First-principles data

formula	space group	system	method	remark	result
aqueous [ScF2(OH)(H2O)3]	-	distorted octahedral, singlet	ωB97M-V/SMD//B3LYP-D4 with no outer waters	-	energy of the highest occupied molecular orbital -10.574 eV; LUMO energy (may be a diffuse state) 0.529 eV; implicit solvation energy -251.4 kJ mol⁻¹; magnitude of the dipole moment 18.69 D
Mo(CO)₆ adsorbed on Si-terminated tetragonal MoSi₂(112) precovered with 3.6 N(CH₃)₂ per nm²	-	lateral cell area: 1.65 nm²	rev-vdW-DF2	-	net charge of the adsorbed species by Bader analysis -0.05 e; ΔWF on adsorption 0.04 eV; highest harmonic wavenumber of the adsorbate 2097 cm-1
clean RuAl(110) surface	-	ordered monolayer of the thiol C18H38S (R-SH → RS* + ½ H2, R = octadecyl)	rev-vdW-DF2	not checked against measurements; r2SCAN+rVV10's magnetism here may be an artefact; a small difference, which magnifies errors	differential reaction energy per molecule from 3.19 to 3.99 molecules/nm² (negative = favorable) -3.9 eV; differential reaction energy per molecule from 3.99 to 5.32 molecules/nm² (negative = favorable) -2.6 eV
the reaction Ni(EtCp)2(g) + H2(g) + 2 SiH4(g) → NiSi2(s) + 7 C2H4(g)	-	-	optB88-vdW//rev-vdW-DF2	this method missed its lab check, putting depositions too far uphill	reaction energy from total electronic energies 0.04 eV; free energy of reaction, ΔGr, at 200 °C and a partial pressure of 1 bar for each gas -2.07 eV; free energy of reaction, ΔGr, at 300 °C and a partial pressure of 1 bar for each gas -2.59 eV; free energy of reaction, ΔGr, at 400 °C and a partial pressure of 1 bar for each gas -3.10 eV
Hf₂Si₂O₅N₂ glass	-	reaction Si-O + HBr → Si-Br + H-O of one molecule with one Si-O bond, minimum encountered when sampling such bonds	rev-vdW-DF2 on r2SCAN+rVV10 geometries	the same calculation in r2SCAN+rVV10 missed its lab check on reaction energies; a learned potential made the glass; the search is unsure in glasses with a metal; the attacked bond doesn't fully break	energy of the product minus that of the free molecule plus the empty glass 0.10 eV
amorphous In2O3	-	In atom (bonded to 5 O; to 6 O without the defect; 3.66 Å from the defect) at interstitial H (charge -1; as a hydroxyl; nearest metals In at 2.5 Å, In at 2.6 Å, In at 2.8 Å, In at 2.9 Å and In at 3.3 Å)	HSE06 on r2SCAN geometries	such values missed their lab check, which had only other elements; a learned potential made the glass; it may ionize in a larger cell; metals trap two of the electrons, and in HSE06 such forms are almost never as stable as charge +1; the sign means little, as η is near 1	QCC C_Q for In-115 215 MHz
GaAlSb₂	P4̄m2	Pb_Ga, ordered alloy	DFT-HSE06	not converged with the cell's size; spin-orbit coupling matters here, and is left out; this method missed its lab check	trap level Et − Ev (+/0) 0.90 eV; trap depth Ec − Et (+/0) 0.20 eV
interstitial hydrogen in amorphous indium zinc oxide (In:Zn = 1:5)	-	150-atom supercell, sample 4	HISS + transition-state theory with r2SCAN prefactors	a learned potential made the glass; the activation energy is too high, to judge by measurements	log10 D (cm²/s) at 100 °C, q = +1 -16.7; log10 D (cm²/s) at 200 °C, q = +1 -13.7; log10 D (cm²/s) at 300 °C, q = +1 -11.9
layered perovskite Sr₅Ti₄O₁₃ (Ruddlesden-Popper) with 1 Al and 1 Nb in place of Ti for every 2 formula units	-	lowest-energy configuration located, stress-free cell, space-group symmetry C2, ideal RP axes chosen with a ≤ b	DFT-PBEsol	not checked against measurements	lattice parameter along the a axis 3.882 angstrom; b 3.883 angstrom; lattice parameter c 35.873 angstrom; Vf.u. 270.37 Å^3; average bond angle at the anions bridging octahedra 176.2 deg
bare Ru(0001)	-	band of the symmetric Ru-C stretch of CH3 bonded to three Ru (one mode per cell) at the reacting site after the step GaMe3 → GaMe2* + Me*, 1.0 nm² cell	r2SCAN+rVV10	the product may have lower forms	mean bond distance of the stretching bonds 2.290 angstrom; Cartesian force constant of the bonded pair projected onto the bond axis 2.1 eV/Å²
the reaction CH3CH2I* → C2H5* + I* on Rh(111) precovered with 2.5 Me-amd per nm²	-	1.57 nm² cell, Me-amd: N,N'-dimethylacetamidinate	harmonic transition-state theory on optB88-vdW//rev-vdW-DF2	the same calculation in rev-vdW-DF2 missed its lab check on clean surfaces' barriers	200 °C forward rate constant, log10(k/s⁻¹) 8.6; 300 °C forward rate constant, log10(k/s⁻¹) 9.2; 400 °C forward rate constant, log10(k/s⁻¹) 9.6; log₁₀(k_−1/s⁻¹), reverse step, per site with θ = 1 for each reacting adsorbate, T = 300 °C -4.0
clean GaAs(110) surface under −3.0% in-plane strain	-	neutral In atom on Ga's site, lateral cell area of 1.27 nm²	RPBE//r2SCAN+rVV10	r2SCAN+rVV10 missed its lab check	surface segregation energy from the 6th atomic layer, negative if favorable -0.27 eV; segregation energy from the sixth atomic layer to the second atomic layer, negative if favourable -0.19 eV; ΔE_seg(L6→L3), negative for favourable segregation 0.00 eV; E(layer 4) − E(layer 6) -0.02 eV